{"compound": "Mn₃Co₄Si", "space_group": "I4/mmm", "method": "DFT-PBEsol", "volume per atom [Å^3/atom]": 11}